PBEsol ΔSCF on r²SCAN+rVV10 geometries predicts that a surface Y atom (bonded to 6 O, and to Cl of the adsorbate; 1.2 Å below the adsorbate-free surface's top heavy atom) beside the adsorbed product of the step O-H* + HfCl4 → O-HfCl3* + HCl on Y2O3(111) (bixbyite, hydroxylated, bridging OH: 3.1 nm⁻²) (surface coverage 0.52 nm⁻²) (remark: its lab check passed, but had no case like this; the product may have lower forms; less sure for a transition metal in a compound) has an yttrium 3d5/2 core-electron binding energy shift (ΔCEBE) from the same level in the substrate of 0.68 eV.